Computed values

Mobile electrons in RbCaAs in P4/nmm was studied in HSE06+SOC, where its S at carrier concentration 1e+18 cm⁻³ and T = 900 K equals -456 μV/K, its S at carrier concentration 1e+19 cm⁻³ and T = 900 K equals -263 μV/K and its S at carrier concentration 1e+20 cm⁻³ and T = 900 K equals -106 μV/K.
Ba₂SeS in R3̄m was studied in r2SCAN+rVV10, where its volume per atom equals 34.3 Å3/atom.
Within DFT-r2SCAN, SrCuSeF in P4/nmm is found to have a band center of the strongest IR absorption of 233 1/cm, an intensity of the strongest infrared line of 302 km/mol, an IR intensity summed over all modes of 915 km/mol and a max. polar LO freq. of 381 1/cm.
Within DFT-r2SCAN, Zn₃V₂TeO₁₀ in P2₁/c (remark: without LO-TO splitting) is found to have a maximum zone-center phonon frequency (no LO-TO splitting) of 1048 1/cm.
Ba₂NiUO₆ in Fm3̄m (at 300 K) was studied in r2SCAN+U, where its size of cubic forces relative to harmonic forces in per cent for classical thermal motion equals 14, its percent 4-phonon contribution to τ⁻¹ of heat-carrying phonons equals 13 and its tunnelling contribution as a percentage of thermal conductivity equals 8.
AgIn₂AsTe₂ in I4̄m2 was studied in r2SCAN+rVV10 (remark: may be too low, without LO-TO splitting), where its highest phonon frequency ω_max equals 216 1/cm.
Within r2SCAN and r2SCAN+rVV10, Ca₅TeSe₄ in I4/m is found to have a max. polar LO freq. of 270 1/cm.
Within r2SCAN+SOC, KAgSe in P4/nmm (remark: The undoped crystal's own electrons and holes change the coefficient by 10 μV/K or more up to 10¹⁸ per cm³ at 900 K, and the second set's often at heavier doping and lower temperature too. Those values hang on the gap, and on giving electrons and holes the same relaxation time. r2SCAN usually makes a gap too narrow. HSE06 gives these bands a gap of 1.34 eV) is found to have a relaxation-time-normalized electrical conductivity of the undoped crystal parallel to the a axis at 600 K of 0.00096 ×10¹⁸ per Ω m s, a relaxation-time-normalized electrical conductivity of the undoped crystal parallel to the a axis at 900 K of 0.031 ×10¹⁸ per Ω m s, an intrinsic σ/τ along c at 600 K of 0.00065 ×10¹⁸ per Ω m s and an intrinsic σ/τ along c at 900 K of 0.022 ×10¹⁸ per Ω m s.